When Si (Fd-3m) substitutionally doped with 1.5×10²¹ cm⁻³ Mn (3.12 at.%) (periodic array of neutral dopants, at the undoped r2SCAN lattice, no spin-orbit coupling) is calculated with r2SCAN meta-GGA (remark: not checked against measurements; its carriers are neither clearly free nor bound; the valence band edge is ill-defined), the mean energy of the minority-spin Mn d level in the valence band (above the valence band edge) is -0.77 eV, the bottom of the minority-spin Mn d level in the valence band (above the valence band edge) is -1.18 eV, the top of the minority-spin Mn d level in the valence band (above the valence band edge) is -0.340 eV, the filling of the minority-spin Mn d level in the valence band is 100 % and the share on Mn of the minority-spin Mn d level in the valence band is 31 %.